| Crystal | Symmetry | System | Method | Remark | Result |
|---|---|---|---|---|---|
| Ge2Si2C | R3m | Ga substituting for Si (site 1 of 4), 25% Ga | PBE+D3(BJ) | - | DOS near E_F (about ±0.4 eV) 0.190 states/eV per atom |
| orthorhombic molybdenum monoboride | - | - | PBEsol | - | DOS near E_F (about ±0.4 eV) 0.432 states/eV per atom |
| 3R-calcium disilicide | - | (0001) biaxial strain, ε_∥ = -1.2% | PBEsol | - | DOS near E_F (about ±0.4 eV) 0.226 states/eV per atom |
| InGaAsSb | R3m, No. 160 | As-site Te (next to 1 Ga and 3 In), 25% Te-doped | PBE | - | DOS near E_F (about ±0.4 eV) 0.223 states/eV per atom |
| Cu3AsSe4 | I-42m | Sn substituting for As, 1 in 4 | r²SCAN | - | DOS near E_F (about ±0.4 eV) 0.358 states/eV per atom |
| Ge2SiC | P3m1 | As substituting for Ge (3-fold site), 1 in 18 | GFN1-xTB (tight binding) | - | DOS near E_F (about ±0.4 eV) 0.191 states/eV per atom |
| WN | P63/mmc | Bi substituting for W (site 1 of 2), 6.25% Bi | RPBE | doubtful: differences from other cells or methods may come from unequal k-meshes, smearings or other settings | DOS near E_F (about ±0.4 eV) 0.377 states/eV per atom |
| Si2CGe | R3m | - | PBEsol | - | DOS near E_F (about ±0.4 eV) 0.143 states/eV per atom |
| ScNbS2Se2 | P3m1, No. 156 | Se-site Cl (next to 3 Sc), 25% Cl-doped | PBE+D3(BJ) | doubtful | DOS near E_F (about ±0.4 eV) 0.531 states/eV per atom |
| rock-salt nickel monohydride | - | - | r²SCAN | - | DOS near E_F (about ±0.4 eV) 0.507 states/eV per atom |
| TiSSe | P-3m1, No. 164 | S-site Br, 1 in every 8 substituted | rev-vdW-DF2 | doubtful | DOS near E_F (about ±0.4 eV) 0.451 states/eV per atom |
| CsTeO4 | I41/amd, No. 141 | - | r²SCAN | - | DOS near E_F (about ±0.4 eV) 0.843 states/eV per atom |
| FeCo5 | P-6m2, No. 187 | - | LDA | - | DOS near E_F (about ±0.4 eV) 1.339 states/eV per atom; spin polarisation of the electronic states near the Fermi level -8.58 %; maximum local spin moment 1.628 Bohr magnetons |
| AlGaSb2 | C222, No. 21 | - | r²SCAN | - | DOS near E_F (about ±0.4 eV) 0.340 states/eV per atom |
| fluorite-type NbH2 | Fm-3m | neutral H vacancy, 24-atom cell | PBE | - | DOS near E_F (about ±0.4 eV) 0.359 states/eV per atom |
| filled skutterudite LaFe4P12 | - | Fe-site Mn, 25% Mn-doped | r²SCAN | - | DOS near E_F (about ±0.4 eV) 0.111 states/eV per atom; spin polarisation of the electronic states near the Fermi level -75.04 %; total magnetization of the cell 1.99 Bohr magnetons; maximum local spin moment 2.046 Bohr magnetons |